Computed values

compound, case, theory, remark, result
gas-phase formation of a rearranged OAc⁺ ion via e⁻ + Ru(OAc)2 → Ru(OAc) + OAc⁺ + 2e⁻, -, ωB97M-V//ωB97X-D3(BJ), not checked against measurements, thermochemical threshold energy at 0 K 12.16 eV
Cu(iPr-amd) adsorbed on Al-terminated θ-CuAl2(001) precovered with 3.8 CH3 per nm², "1.83 nm² cell, iPr-amd: N,N'-diisopropylacetamidinate", rev-vdW-DF2, the surface itself rearranges; the layer rearranges into a lower form than its reference; the search may have missed a lower arrangement of the layer, net Bader charge on the adsorbate -1.24 e; work function change on adsorption -0.67 eV; highest harmonic wavenumber of the adsorbate 3147 cm-1
diffusion of subsurface N toward the W(110) surface, "N_sub → N_ads between lowest-energy sites, starting depth ≤ 2.15 Å, weakest-bound of 3 adatoms per cell (5.3 nm⁻²), the rest coadsorbed", RPBE on rescaled rev-vdW-DF2 geometries, not checked against measurements, overall barrier (without zero-point energy) 0.73 eV
bare (0001) surface of α-Al2O3, "reaction SiMe2(NMe2)2 → SiMe2(NMe2)* + NMe2* (dissociative adsorption), surface supercell of 1.37 nm²", r2SCAN+rVV10, -, Bader charge of the reacting O atom at the transition state -1.67 e; Bader charge of the reacting Al atom at the transition state 2.56 e; Bader charge of the reacting Si atom at the transition state 2.95 e; Bader charge of the reacting N atom at the transition state -1.54 e